With HSE06, we obtain for monoclinic Rb2VCl4F2 in C2/m a computed E_gap of 3.01 eV. Calculations on orthorhombic MgOs3B4 in Cmcm with r²SCAN yield a computed E_gap of 0.00 eV.